Within r²SCAN, an O atom (bonded to 3 In and 1 Ga; 3.01 Å from the defect) at two interstitial H from a split H2 (charge 0; as one H on metal and a hydroxyl; the metals nearest to either H are In at 1.7 Å, Ga at 2.5 Å, In at 2.7 Å, In at 2.8 Å and In at 3.0 Å) in a-InGaO (In:Ga = 2:1) (remark: such values missed their lab check; a learned potential made the glass) is found to have a quadrupole coupling C_Q of ¹⁷O of 2.34 MHz and a field-gradient asymmetry η of 0.18.
a 3C-SiC crystal (F-43m) with 3.0×10²¹ vanadium atoms per cubic centimeter incorporated on 6.25% of its silicon sites (periodic array of neutral dopants, at the undoped r2SCAN lattice, a competing form, site symmetry -43m) was studied in r²SCAN (remark: not checked against measurements), where its energy relative to the preferred form with site symmetry -42m equals 0.12 eV, its mean nearest-neighbor distance of V equals 1.962 Å, its displacement of V from the lattice site equals 0.00 Å and its magnetic moment per dopant equals 1 μB.